Simulation summary

formula & space group & functional & clamped-ion dielectric permittivity ε(∞) \\
\hline
orthorhombic Gd$_2$ZrO$_5$ & No. 63 & HSE06, on the structure from r2SCAN+U & 3.54 \\